First-principles data

Formula & Case & Functional & Remark & log10(k_rev/s⁻¹) with zero-point energy correction at 125 °C & log10(k_rev/s⁻¹) with zero-point energy correction at 400 °C \\
\hline
V_N defect in the interface region of Al2O3 on Al0.25Ga0.75N(0001) & 4.0 Å into the Al0.25Ga0.75N from interface 1, the Ga face, (0001), of Al0.25Ga0.75N against Al2O3, total charge +2, reaction: H in the N vacancy → the vacancy + H on a nearby anion & HSE06 + transition-state theory with a kT/h prefactor & one path at one site in one model; the products have a lower arrangement; not checked against measurements & 4.6 & 8.2 \\
near-interface Si dangling bond with two C and one N back-bonds at nitrided SiO2 on 4H-SiC(11-20) & 0.6 Å into the 4H-SiC from interface 1, total charge 0, reaction: Si• + HF → Si-F + H & r2SCAN + transition-state theory with a kT/h prefactor & one path at one site in one model; the products have a lower arrangement; not checked against measurements & -1.3 & 4.7 \\
a Si dangling bond (backed by two Si and one Ge) near the interface of HfO2/SiO2 on Si0.75Ge0.25(001) strained to Si & 0.4 Å into the Si0.75Ge0.25 from interface 1, the upper (001) face of Si0.75Ge0.25 against SiO2, total charge 0, reaction: Si-H → bare Si + H in a nearby bond & RPBE + transition-state theory with a kT/h prefactor & one path at one site in one model; the products have a lower arrangement; the same calculation in HSE06 missed its lab check & 8.0 & 10.2 \\
Si(001)/Si4O5N2 interface & Si dangling bond (backed by three Si, a centre of the Pb family) near the interface, 0.9 Å into the Si from interface 1, total charge 0, reaction: Si-H + HF → Si-F + H2 & RPBE + transition-state theory with a kT/h prefactor & one path at one site in one model; not checked against measurements & -9.3 & 0.0 \\
an O vacancy near the interface of amorphous HfO2 on amorphous InGaZnO4 & 0.5 Å into the amorphous InGaZnO4 from interface 2, total charge +1, reaction: H in the O vacancy → the vacancy + H on a nearby anion & HSE06 + transition-state theory with a kT/h prefactor & one path at one site in one model; the products have a lower arrangement; not checked against measurements & 8.2 & 10.4 \\
O monovacancy close to the am-Al2O3/beta-Ga2O3(-201) heterointerface & 1.1 Å into the β-Ga2O3 from interface 1, total charge +2, reaction: H in the O vacancy + H on a nearby anion → the vacancy + H2 & r2SCAN + transition-state theory with a kT/h prefactor & one path at one site in one model; not checked against measurements & 10.5 & 11.7 \\
an O vacancy near the interface of amorphous Al2O3 on amorphous InGaZn4O7 & 2.1 Å into the amorphous Al2O3 from interface 2, total charge +2, reaction: H in the O vacancy + H on a nearby anion → the vacancy + H2 & HSE06 + transition-state theory with a kT/h prefactor & one path at one site in one model; the products have a lower arrangement; not checked against measurements & 9.7 & 11.2 \\
oxygen vacancy (V_O) close to the interface between amorphous SiO2 and amorphous InGaZnO4 (model 2) & 6.6 Å into the amorphous InGaZnO4 from interface 1, total charge +1, reaction: H in the O vacancy → the vacancy + H on a nearby anion & HSE06 + transition-state theory with a kT/h prefactor & one path at one site in one model; the products have a lower arrangement; not checked against measurements & 0.0 & 5.5 \\
Si dangling bond (backed by three N) near the interface of SiO2 on Si3N4 & 2.0 Å into the amorphous Si3N4 from interface 1, total charge 0, reaction: Si-H → bare Si + H on a nearby anion & HSE06 + transition-state theory with a kT/h prefactor & one path at one site in one model; the products have a lower arrangement; not checked against measurements & -3.9 & 3.2 \\
near-interface Si dangling bond backed by three O, SiO2 on Si(001) & 3.1 Å into the amorphous SiO2 from interface 1, total charge 0, reaction: Si• + H2 → Si-H + H & HISS + transition-state theory with a kT/h prefactor & one path at one site in one model; the products have a lower arrangement; the same calculation in HSE06 missed its lab check & 10.0 & 11.4 \\
twofold-coordinated N with a dangling bond (bonded to two Si) near the Si3N4/Si(001) interface & 3.0 Å into the amorphous Si3N4 from interface 1, total charge 0, reaction: N• + H2 → N-H + H & RPBE + transition-state theory with a kT/h prefactor & one path at one site in one model; the released atom ends up bonded, not free; an end point may not be fully relaxed; not checked against measurements & 1.5 & 6.4 \\
Si DB backed by three Si atoms near the Si(001)/HfO2 interface & 0.6 Å into the Si from interface 1, the upper (001) face of Si against HfO2, total charge +1, reaction: among the atoms of Si-H + H on an anion, a step that breaks Si-H and O-H and forms Si-H and O-H & HISS + transition-state theory with a kT/h prefactor & one path at one site in one model; a more direct path may be much lower; the end differs between HSE06 and r2SCAN; the same calculation in HSE06 missed its lab check & -6.4 & 1.7 \\
missing O atom near the interface of amorphous Al2O3 with amorphous InGaZnO4 & 0.6 Å into the amorphous Al2O3 from interface 1, total charge 0, reaction: the O vacancy + H2 → 2 H on its cations & HSE06 + transition-state theory with a kT/h prefactor & one path at one site in one model; an end point may not be fully relaxed; may include a change elsewhere in the stack; its electrons have left the vacancy; not checked against measurements & 2.7 & 7.1 \\
near-interface Ge dangling bond backed by three O, GeO2 on Ge(001) & 3.7 Å into the amorphous GeO2 from interface 2, total charge 0, reaction: Ge-H + H2O → Ge-OH + H2 & r2SCAN + transition-state theory with a kT/h prefactor & one path at one site in one model; the products have a lower arrangement; not checked against measurements & -7.5 & 1.0 \\
a Si dangling bond (backed by two N and one O) near the interface of Si2N2O on Si(001) & 3.4 Å into the amorphous Si2N2O from interface 2, total charge 0, reaction: Si-H + HF → Si-F + H2 & HISS + transition-state theory with a kT/h prefactor & one path at one site in one model; not checked against measurements & -18.9 & -5.6 \\
an O vacancy near the interface of amorphous Al2O3 on amorphous SiO2 & 1.2 Å into the amorphous Al2O3 from interface 1, total charge +2, reaction: H in the O vacancy + H on a nearby anion → the vacancy + H2 & HISS + transition-state theory with a kT/h prefactor & one path at one site in one model; more than one step, with one saddle converged; not checked against measurements & 6.3 & 9.2 \\
a regular Al-O bond near the interface of amorphous Al2O3 on bixbyite In2O3(001) & 2.0 Å into the amorphous Al2O3 from interface 2, total charge 0, reaction: Al-O + H2 → Al-H + H-O & RPBE + transition-state theory with a kT/h prefactor & one path at one site in one model; may include a change elsewhere in the stack; an end point may not be fully relaxed; not checked against measurements & 8.2 & 10.3 \\
a Si dangling bond (backed by two Si and one O) near the interface of HfO2/SiO2 on Si(001) & 0.6 Å into the Si from interface 1, the upper (001) face of Si against SiO2, total charge 0, reaction: Si-H → bare Si + H in a nearby bond & HSE06 + transition-state theory with a kT/h prefactor & one path at one site in one model; the products have a lower arrangement; this method missed its lab check & 5.1 & 8.5 \\
Ga DB backed by three N atoms near the interface of SiO2 with the polar faces of GaN & 0.7 Å into the GaN from interface 1, the Ga face, (0001), of GaN against SiO2, total charge 0, reaction: among the atoms of Ga• + HF, a step that breaks Ga-O, Ga-F, Ga-O and O-H and forms Ga-F and H-H & r2SCAN + transition-state theory with a kT/h prefactor & one path at one site in one model; a more direct path may be much lower; may include a change elsewhere in the stack; more than one step, with one saddle converged; not checked against measurements & 3.9 & 7.8 \\
near-interface regular oxygen atom, a-HfO2 on a-In3GaZn2O8 & 2.5 Å into the amorphous In3GaZn2O8 from interface 1, total charge +1, reaction: O-H → H on another O, sought towards the channel's middle & HSE06 + transition-state theory with a kT/h prefactor & one path at one site in one model; not checked against measurements & 3.8 & 7.8 \\
near-interface regular oxygen atom, a-HfO2 on a-In2O3 & 1.0 Å into the amorphous HfO2 from interface 1, total charge +1, reaction: O-H → H on another O, sought towards the channel's middle & HSE06 + transition-state theory with a kT/h prefactor & one path at one site in one model; not checked against measurements & 7.1 & 9.7 \\
O dangling bond (backed by one Si) near the interface of SiO2 on Si0.75Ge0.25(001) strained to Si & 5.3 Å into the amorphous SiO2 from interface 1, total charge 0, reaction: O-H + H′2 → O-H′ + HH′ & HSE06 + transition-state theory with a kT/h prefactor & one path at one site in one model; the products have a lower arrangement; this method missed its lab check & -23.2 & -8.2 \\
an N dangling bond (backed by two Si) near the interface of Si3N4 on the polar faces of GaN & 1.8 Å into the amorphous Si3N4 from interface 2, the N face, (000-1), of GaN against Si3N4, total charge 0, reaction: among the atoms of N• + H2, a step that breaks N-H and N-H and forms N-H & HISS + transition-state theory with a kT/h prefactor & one path at one site in one model; a more direct path may be much lower; an end point may not be fully relaxed; more than one step, with one saddle converged; the products have a lower arrangement; not checked against measurements & 10.6 & 11.8 \\
a Ga dangling bond (backed by two As and one O) near the interface of Al2O3 on cation-terminated In0.5Ga0.5As(001) & 0.5 Å into the In0.5Ga0.5As from interface 2, the lower cation-terminated (001) face of In0.5Ga0.5As against Al2O3, total charge 0, reaction: Ga-H + H′2 → Ga-H′ + HH′ & r2SCAN + transition-state theory with a kT/h prefactor & one path at one site in one model; not checked against measurements & 4.4 & 8.1 \\